Simulation summary

Crystal  Space group  Case  Functional  Remark  Result
PtAl4Ge  P4/mmm  (101) surface, 13.8 Å film  MS1  -  E_vac − EF 3.93 eV
YbPtGe  Pnma  (001) surface, 7.4 Å film  DFT-PBEsol  -  E_vac − EF 3.16 eV
trigonal ordered Hf0.25Zr0.75Zn2  P3m1, #156  V_{Zn}^{0} (site 1 of 4), 36-atom host supercell  DFT-r2SCAN  -  electronic density of states near the Fermi level (within about 0.4 eV) 0.919 states/eV per atom
MgCd2Te3  Cmc21  (110) surface, 4.5 Å film  DFT-r2SCAN  -  conduction band minimum below the vacuum level 3.05 eV
GeSe  -  Al_{Ge} in a sheet, doped with 3.7% aluminum  DFT-HSE06  doubtful  conduction band minimum below the vacuum level 3.30 eV
C15 Co2Ti  Fd-3m, #227  Cr_{Co}, doped with 6.25% chromium  DFT-r2SCAN  -  electronic density of states near the Fermi level (within about 0.4 eV) 1.281 states/eV per atom
Fr2ThI6  P-3m1  (10-10) surface, 7.3 Å film  DFT-r2SCAN  -  conduction band minimum below the vacuum level 2.28 eV
AuO  C2/c  neutral O vacancy, 32-atom cell  DFT-PBEsol  -  electronic density of states near the Fermi level (within about 0.4 eV) 0.228 states/eV per atom
monoclinic BaS2  C2/c, #15  Se_{S}, 1 of 16 replaced  DFT-r2SCAN  -  cell parameter a 9.385 Å; unit-cell parameter b 4.792 Å; c 9.087 Å; average distance from the dopant atom to the nearest neighboring atom 2.256 Å; atomic volume change ΔΩ/Ω0 0.841 %
triclinic Ca2CrN3(1 0 0) surface  P-1, #2  film 14.1 angstroms in thickness  optB86b-vdW  doubtful: it includes the strain energy of another functional's geometry  specific surface energy 1.29 J/m^2
HfZr4TiN6  P3m1  Sn substituting for Zr (site 1 of 4), 1 in 16  DFT-r2SCAN  -  cell parameter a 3.206 Å; c 15.68 Å; ⟨dNN⟩ (dopant site, 6-fold coordination) 2.246 Å; atomic volume change ΔΩ/Ω0 0.481 %
tetragonal Al4Ni3Ru2Ti(1 1 0) surface  P4mm, #99  film 6.3 angstroms in thickness  HSE12s  -  E_vac − EF 4.63 eV